formula, space group, system, theory, remark, result
trigonal Lu3As2Bi, P-3m1, -, HISS, -, density of states within about 0.2 eV of the Fermi level 0.123 states/eV per atom
tetragonal Ag5Ti, P4/mmm, on the lattice of HfAg5, DFT-PBEsol, -, density of states within about 0.2 eV of the Fermi level 0.635 states/eV per atom; spin polarisation near the Fermi level 0.38 %; largest spin moment on one atom 0.746 μB
monoclinic Sn7C, Cm, -, DFT (LDA), -, density of states within about 0.2 eV of the Fermi level 0.223 states/eV per atom
Pb2BiNbO6, P4/mmm, -, DFT-HSE06, -, density of states within about 0.2 eV of the Fermi level 0.110 states/eV per atom
orthorhombic AgPd2Ca2, Immm, -, SCAN+rVV10, -, density of states within about 0.2 eV of the Fermi level 0.302 states/eV per atom
tetragonal NiPt2Hf, I4/mmm, -, TPSS, -, density of states within about 0.2 eV of the Fermi level 0.544 states/eV per atom; mean Fermi velocity 3.621 10⁵ m/s
MgIrCu2, P4/mmm, -, WC, -, density of states within about 0.2 eV of the Fermi level 0.526 states/eV per atom; mean Fermi velocity 5.135 10⁵ m/s
WMoSiGe3, Cm, -0.5% uniaxial strain along [100], optB88-vdW, -, density of states within about 0.2 eV of the Fermi level 0.187 states/eV per atom
Ti3Mo2, R-3m, -, vdW-DF3-opt2, -, density of states within about 0.2 eV of the Fermi level 1.291 states/eV per atom
MgZrCuAg, F-43m, -, DFT-PBEsol, -, density of states within about 0.2 eV of the Fermi level 0.480 states/eV per atom; mean Fermi velocity 4.677 10⁵ m/s; shear modulus (Hill average) 42.21 GPa; Young's modulus (Hill average) 111.9 GPa; elastic constant C11 139.9 GPa; elastic constant C12 90.59 GPa
chalcopyrite TlCuTe2, -, -, rev-vdW-DF2, -, density of states within about 0.2 eV of the Fermi level 0.134 states/eV per atom
tetragonal Al3NiCoRu, P4mm, "+2% biaxial strain in the (110) plane, other dimensions held", WC, -, density of states within about 0.2 eV of the Fermi level 0.410 states/eV per atom
tetragonal GaIrZr4, I422, -, DFT (LDA), -, density of states within about 0.2 eV of the Fermi level 0.896 states/eV per atom
3R-TaS2, R3m, -, rVV10, -, density of states within about 0.2 eV of the Fermi level 0.819 states/eV per atom; mean Fermi velocity 2.466 10⁵ m/s
LaLuZrGa2, I-4m2, at 8 GPa, DFT-r2SCAN, -, density of states within about 0.2 eV of the Fermi level 0.907 states/eV per atom
hexagonal Zn4ScLa, P6/mmm, -, r²SCAN+SOC, -, density of states within about 0.2 eV of the Fermi level 0.689 states/eV per atom
hexagonal ordered ScTe0.5S0.5, P6_3/mmc, -3.6% biaxial strain in the (0001) plane, DFT-r2SCAN, -, "density of states within about 0.2 eV of the Fermi level 0.293 states/eV per atom; energy relative to the unstrained cell 26.02 meV/atom; mean in-plane stress, positive in tension -5.717 GPa"
RaAg2Cl6, Immm, -, DFT-HSE06, doubtful: it relaxed to a cell whose proportions differ from the given one's by over 8%, density of states within about 0.2 eV of the Fermi level 0.153 states/eV per atom
tetragonal LaBaTe2, P4/mmm, -, LAK, -, density of states within about 0.2 eV of the Fermi level 0.472 states/eV per atom; mean Fermi velocity 5.762 10⁵ m/s
monoclinic AlZnFe3Ca, P2/m, -, r²SCAN+rVV10, -, density of states within about 0.2 eV of the Fermi level 0.648 states/eV per atom; spin polarisation near the Fermi level -28.73 %; largest spin moment on one atom 2.784 μB
rhombohedral ZrTaC2, R3m, -, BEEF-vdW, -, density of states within about 0.2 eV of the Fermi level 0.477 states/eV per atom; mean Fermi velocity 3.587 10⁵ m/s
tetragonal Pt2Si, I4/mmm, +1.2% biaxial strain in the (100) plane, WC, -, density of states within about 0.2 eV of the Fermi level 0.248 states/eV per atom; mean Fermi velocity 10.72 10⁵ m/s
cubic SnPtCd, F-43m, -, DFT-r2SCAN, -, "density of states within about 0.2 eV of the Fermi level 0.383 states/eV per atom; mean Fermi velocity 11.04 10⁵ m/s; Drude plasma energy (mean over directions) 7.558 eV; resistivity times mean free path, ρλ (mean over directions) 9.677 10⁻¹⁶ Ω m²"
Hf3TaN4, P4/mmm, -, DFT-HSE06, -, density of states within about 0.2 eV of the Fermi level 0.261 states/eV per atom
La2FeZnO6, R-3, at 5 GPa, DFT-r2SCAN, -, density of states within about 0.2 eV of the Fermi level 0.138 states/eV per atom; spin polarisation near the Fermi level 100 %; largest spin moment on one atom 3.418 μB
cubic WNb3, Pm-3n, +3.38% shear strain between [001] and [110], DFT-PBEsol, -, density of states within about 0.2 eV of the Fermi level 1.195 states/eV per atom; energy relative to the unstrained cell 0.242 meV/atom; shear stress 0.309 GPa
CaBi, P63/mmc, -, vdW-DF3-opt2, -, density of states within about 0.2 eV of the Fermi level 0.354 states/eV per atom; mean Fermi velocity 7.503 10⁵ m/s
trigonal MoTiS3Se, P3m1, "+2.25% uniaxial strain along [11-20], other dimensions held", r²SCAN+rVV10, -, density of states within about 0.2 eV of the Fermi level 0.376 states/eV per atom
monoclinic AlZnPd3Ca, P2/m, -, DFT-r2SCAN, -, density of states within about 0.2 eV of the Fermi level 0.339 states/eV per atom
orthorhombic Al4CuPtRh2, C222, -, DFT-PBEsol, -, density of states within about 0.2 eV of the Fermi level 0.304 states/eV per atom; shear modulus (Hill average) 87.86 GPa; Young's modulus (Hill average) 227.6 GPa; Poisson's ratio (Hill average) 0.295; longitudinal speed of sound in a polycrystal 5.875 km/s; transverse speed of sound in a polycrystal 3.168 km/s
tetragonal Zn2CuAg, I4/mmm, -, DFT (LDA), -, density of states within about 0.2 eV of the Fermi level 0.255 states/eV per atom; mean Fermi velocity 13.47 10⁵ m/s
MnGeAl, P4/nmm, on the lattice of MnCoAl, PBEsol+SOC, -, density of states within about 0.2 eV of the Fermi level 0.520 states/eV per atom